* α-aluminum oxide, ruthenium dopant on an aluminum site (Ru_{Al}), charge +1, spin 1, about C1 symmetry, nucleus: O with 3 Al at 1.88 to 2.05 Å and 1 Ru at 1.99 Å, 1.99 Å from the atom with the most spin: r2SCAN on HSE06 geometries (remark: in a test radical the isotropic part was over 25% off the all-electron value) isotropic ¹⁷O hyperfine coupling a -3.11 MHz, axial ¹⁷O hyperfine coupling b (A∥ = a + 2b) -3.84 MHz
* ligand-loss step Al(dmap)(CH3)* → Al(CH3)* + dmap* on the Al-terminated (10-11) facet of Ni2Al3, dmap: 1-dimethylamino-2-propoxide: optB88-vdW//rev-vdW-DF2 (remark: this method puts whole depositions too far uphill) reaction energy (each species adsorbed separately) -0.17 eV